Calculated properties

The point defect Ta_W in ScWF₆ (space group Fm3̄m) (1 in every 4 substituted) was studied in DFT (LDA) (remark: doubtful: a missing or small moment may come from starting with too little spin, or none), where its DOS within ~0.4 eV of EF equals 0.873 states/eV per atom.
Within DFT-HSE06, the (010) surface of Y2Hf2N3 (space group C2/m) (6.7 Å film) is found to have a calculated energy gap of 0.00 eV.
Within MACE-MPA-0 (machine-learned potential), CaMgY₂(110) surface (space group P4/mmm) (5.3 Å slab) is found to have a surface formation energy of 0.66 J/m2.
Within DFT-r2SCAN, Co₄V₂Si₃Ge (space group Amm2) is found to have a density of 6.384 g/cm^3, an avg. NN distance rNN of 2.313 Å, a lattice parameter a of 5.146 Å, a b of 5.138 Å, a cell length c of 9.729 Å and a mean nearest-neighbour (NN) distance of silicon for a coordination number of 5 of 2.224 Å.